ZnSc₂Te₄ spinel
functional: HSE06 hybrid DFT
theoretical min. direct gap: 0.19 eV
theoretical E_gap with SO coupling: 0.00 eV

Tl4InBr7 (C2/m)
functional: HSE06 hybrid DFT
theoretical min. direct gap: 2.66 eV
theoretical E_gap with SO coupling: 2.61 eV
theoretical lowest direct bandgap including spin-orbit interaction: 2.63 eV

rhombohedral potassium hexafluoroosmate(V) (R3̄)
functional: HSE06 hybrid DFT
theoretical min. direct gap: 3.81 eV

C11H13N5 (C2/c)
functional: HSE06 hybrid DFT
theoretical min. direct gap: 3.42 eV
theoretical E_gap with SO coupling: 3.42 eV

rhombohedral TlCu(SeO₄)₂ (R3̄)
functional: r2SCAN meta-GGA
theoretical min. direct gap: 0.74 eV
theoretical E_gap with SO coupling: 0.73 eV

LaBSe3 (Pna21)
functional: HSE06 hybrid DFT
theoretical min. direct gap: 2.86 eV
theoretical E_gap with SO coupling: 2.74 eV

orthorhombic La₃NbO₇ (Cmcm)
functional: HSE06 hybrid DFT
theoretical min. direct gap: 4.46 eV
theoretical E_gap with SO coupling: 4.34 eV
observed: La3NbO7 (phase not stated): band gap = 3.9 eV (powder)

C16H19OP (Pc)
functional: HSE06 hybrid DFT
theoretical min. direct gap: 5.06 eV
theoretical E_gap with SO coupling: 4.97 eV